First-principles data

According to DFT (PBEsol), Fe7SnAl4 (P-3m1) has a mean density of states in a window of roughly ±0.4 eV centred on EF of 0.808 states/eV per atom, an electron spin polarization in an energy window around EF of -15.29 % and a largest local spin magnetic moment μ_spin of 2.242 μB. At the DFT (LDA) level, In3N2As (I-4m2) shows a volume per atom of 18.9 Å³ per atom. According to DFT (r2SCAN), CdZn4Se3Te2 (Cm) has a volume per atom of 26.1 Å³ per atom. According to DFT (PBEsol), HgIn2PbI3Cl (P1) (Cm site ordering, fraction of unlike pairs = 42%) has a volume per atom of 33.5 Å³ per atom. According to PBEsol+D3(BJ), SiC2N4 (Pn-3m) (biaxial ε∥ = +2%, (001) plane) has an energy difference ΔE with respect to the unstrained lattice of -0.489 meV per atom and an average in-plane normal stress (+ tensile, − compressive) of -0.234 GPa. According to DFT (r2SCAN), CoPt3Ni2Si3 (Imm2) has a mean density of states in a window of roughly ±0.2 eV centred on EF of 0.630 states/eV per atom. According to DFT (r2SCAN), RhNiAl (P3m1) (remark: doubtful) has a lowest zone-center optical phonon frequency (negative if imaginary) of 74.67 1/cm. According to DFT (LDA), Cs5AuO2Te (P4/mmm) (remark: doubtful: it includes the strain energy of another functional's geometry) has an E_form of -1.15 eV per atom.